1. CaAl2As2O7 (space group R32): DFT-r2SCAN electron-phonon contribution to the band gap temperature coefficient at 300 K (fixed lattice) -1.08 meV/K, fixed-lattice el-ph contribution to ΔEg(ZPR) -810 meV, explicit electron-phonon contribution to the Eg shift at 300 K (zero-point plus thermal) -1010 meV
2. Sb2F7 (space group P21/m), electrons: r2SCAN with spin–orbit coupling largest ratio of power factor to scattering time at 300 K 9.1 ×10¹⁰ W/(m K² s), largest ratio of power factor to scattering time at 600 K 13 ×10¹⁰ W/(m K² s), largest ratio of power factor to scattering time at 900 K 14 ×10¹⁰ W/(m K² s)
3. high-temperature germanium disulphide, electrons in the conduction band: DFT-HSE06 Seebeck coefficient S at T = 300 K and doping concentration 1e+18 cm⁻³ -540 μV/K, Seebeck coefficient S at T = 300 K and doping concentration 1e+19 cm⁻³ -343 μV/K, Seebeck coefficient S at T = 300 K and doping concentration 1e+20 cm⁻³ -154 μV/K, Seebeck coefficient S at T = 300 K and doping concentration 1e+21 cm⁻³ -7 μV/K
4. titanium nickel antimonide Ti3Ni4Sb4 (space group I-42m, tetragonal), p-type conduction: r2SCAN with spin–orbit coupling (remark: The undoped crystal's own electrons and holes change the coefficient by 10 μV/K or more up to 10¹⁸ per cm³ at 600 K and up to 10²⁰ at 900 K, and the second set's often at heavier doping and lower temperature too. Those values, of which some even have their sign reversed, hang on the gap, and on giving electrons and holes the same relaxation time. HSE06 gives these bands a gap of 0.81 eV) Seebeck coefficient S at T = 600 K and doping concentration 1e+18 cm⁻³ 559 μV/K, Seebeck coefficient S at T = 600 K and doping concentration 1e+19 cm⁻³ 542 μV/K, Seebeck coefficient S at T = 600 K and doping concentration 1e+20 cm⁻³ 350 μV/K, Seebeck coefficient S at T = 600 K and doping concentration 1e+21 cm⁻³ 176 μV/K
5. Zn2AlAsO6 (space group C2/c, monoclinic): DFT-r2SCAN phonon cut-off frequency ν_max 809 cm-1, highest Γ-point LO phonon wavenumber 809 cm-1, phonon band centre 415 cm-1, θD (from mean phonon frequency) 797 K, widest gap in the phonon density of states 0 cm-1, energy of zero-point lattice vibrations 77.3 meV atom⁻¹
6. Ba4SrMn2O9 (space group P321): r2SCAN+U and HSE06 high-frequency relative permittivity 4.27, ε0 − ε∞ 11.7, refractive index 2.07, Δn 0.115, sub-bandgap reflectance 0.121, optical polarizability 31.0 Å³ per formula unit
7. Ruddlesden-Popper Ba4Zr3S10 (space group I4/mmm, tetragonal): r2SCAN with spin–orbit coupling (remark: The undoped crystal's own electrons and holes change the coefficient by 10 μV/K or more up to 10¹⁸ per cm³ at 600 K and up to 10¹⁹ at 900 K, and the second set's often at heavier doping and lower temperature too. Those values, of which some even have their sign reversed, hang on the gap, and on giving electrons and holes the same relaxation time. r2SCAN usually makes a gap too narrow. HSE06 gives these bands a gap of 1.18 eV) intrinsic Seebeck coefficient at 600 K with DOS scattering -658 μV/K, intrinsic Seebeck coefficient at 900 K with DOS scattering -446 μV/K
8. barium iron ruthenium oxide Ba4FeRuO8 (space group Cmmm, orthorhombic): r2SCAN+U nearest-neighbour bond length d(Ru–O) 1.96 Å, nearest-neighbour bond length d(Fe–O) 2.00 Å, nearest-neighbour bond length d(Ba–O) 2.70 Å